Calculated properties

formula, space group, system, functional, remark, result
α-quartz SiO₂, "P3₂21, #154", "complex of substitutional carbon on the oxygen site and substitutional boron on the silicon site (C_{O}–B_{Si}), charge 0, spin 1/2, about C1 symmetry, nucleus: Si with 3 O at 1.62 to 1.63 Å and 1 C at 1.85 Å, 1.85 Å from the atom with the most spin", DD-PBE0 on HSE06 geometries, -, net spin on the atom (in its Voronoi cell) 0.029 electrons
anatase TiO2, I41/amd, "Cu on Ti's site, charge 0, spin 3/2, about C2v symmetry, nucleus: Cu with 6 O at 1.96 to 2.02 Å, part of the defect and with the most spin", r2SCAN on HSE06 geometries, "a lower, rearranged state exists", net spin on the atom (in its Voronoi cell) 1.021 electrons
beta-Si₃N₄, -, "substitutional germanium on the nitrogen site (Ge_{N}), charge 0, spin 1/2, on the N site with 3 Si at a mean 1.73 Å, about C3h symmetry, nucleus: Si with 4 N at 1.74 to 1.76 Å, 3.37 Å from the atom with the most spin, mean of 6 alike", PBEsol on HSE06 geometries, this charge is never the stable one, net spin on the atom (in its Voronoi cell) 0.004 electrons
Si-I, -, "complex of a carbon interstitial and platinum at a substitutional site (Cᵢ–Pt_{Si}), charge -1, spin 1/2, about Cs symmetry, nucleus: Pt with 5 Si at 2.35 to 2.51 Å, part of the defect, 3.47 Å from the atom with the most spin", PBEsol on HSE06 geometries, another electronic state than HSE06's, net spin on the atom (in its Voronoi cell) 0.091 electrons
zinc-blende SiGe, F-43m, "interstitial F, an ordered alloy, charge 0, spin 1/2, about Cs symmetry, nucleus: Si with 4 Ge at 2.36 to 2.40 Å, 2.36 Å from the atom with the most spin, mean of 3 alike", PBEsol on HSE06 geometries, this charge is never the stable one, net spin on the atom (in its Voronoi cell) 0.043 electrons
4H-SiC, -, "substitutional copper on the silicon site (Cu_{Si}), 4H polytype, charge -2, spin 1/2, on the hexagonal site of Si, about Cs symmetry, nucleus: C with 4 Si at 1.88 to 1.90 Å, 4.76 Å from the atom with the most spin, mean of 4 alike", r2SCAN on HSE06 geometries, -, net spin on the atom (in its Voronoi cell) 0.009 electrons
monoclinic HfO₂, -, "complex of substitutional nitrogen on the oxygen site and substitutional fluorine on the oxygen site (N_{O}–F_{O}), charge -1, spin 1/2, on the O site with 4 Hf at a mean 2.20 Å and the O site with 3 Hf at a mean 2.08 Å, about C1 symmetry, nucleus: Hf with 7 O at 2.05 to 2.26 Å, 5.65 Å from the atom with the most spin", HSE, -, net spin on the atom (in its Voronoi cell) 0.011 electrons; net s spin on the atom (in its PAW sphere) 0.001 electrons; net d spin on the atom (in its PAW sphere) 0.010 electrons
ordered Hf₀.₅Zr₀.₅O₂, "Pc, #7", "substitutional silicon on the hafnium site (Si_{Hf}), polar orthorhombic phase, Hf and Zr in alternate (001) planes, charge +1, spin 1/2, about C1 symmetry, nucleus: Si with 4 O at 1.62 to 1.70 Å and 1 Zr at 2.94 Å, part of the defect, 3.3 Å from the atom with the most spin", PBEsol on HSE06 geometries, -, net spin on the atom (in its Voronoi cell) 0.000 electrons
alpha-Al2O3, R-3c, "interstitial Cu, charge +2, spin 1/2, about Ci symmetry, nucleus: Cu with 6 O at 1.93 to 2.06 Å and 2 Al at 2.25 Å, part of the defect and with the most spin", DD-PBE0 on HSE06 geometries, -, net spin on the atom (in its Voronoi cell) 0.740 electrons
wurtzite ZnO, -, "complex of a vacancy on the zinc sublattice and substitutional copper on the zinc site (V_{Zn}–Cu_{Zn}), charge -1, spin 1, about Cs symmetry, nucleus: Cu with 4 O at 1.82 to 1.93 Å, part of the defect and with the most spin", PBEsol on HSE06 geometries, -, net spin on the atom (in its Voronoi cell) 0.778 electrons
ZnGaInO₄, "P2/m, #10", "substitutional manganese on the gallium site (Mn_{Ga}), Ga and Zn ordered in rows, charge +1, spin 3/2, about Cs symmetry, nucleus: In with 6 O at 2.13 to 2.26 Å, 3.62 Å from the atom with the most spin, mean of 2 alike", r2SCAN on HSE06 geometries, -, net spin on the atom (in its Voronoi cell) 0.003 electrons
zinc-blende GaAs, -, "carbon interstitial (Cᵢ), charge 0, spin 1, about Cs symmetry, nucleus: Ga with 1 C at 1.97 Å and 3 As at 2.43 to 2.54 Å, 1.97 Å from the atom with the most spin, the lower in isotropic coupling's size of 2 such", PBEsol on HSE06 geometries, -, net spin on the atom (in its Voronoi cell) 0.030 electrons